According to r2SCAN, Sr2Th3CSb3 (P63/mcm) has a net magnetic moment of 0.0 μB per atom. According to r2SCAN, Ge6 Hf2 Nb4 Sb5 Te1 (P4mm) has a formation energy of -0.4 eV per atom. According to HSE06 (on a learned potential's structures, which DFT didn't relax again where its forces were small, with any size correction from that potential's own relaxations, and in HSE06's lattice), Ac2Hf2O7 (Fd-3m) (ion: Cu, by: interstitial, directions: 1) has a migration barrier for interstitial Cu along the easiest path, by HSE06 of 1.62 eV. According to PBEsol, Rh2 Sn1 Ti1 (I4/mmm) has a formation energy of -0.8 eV per atom.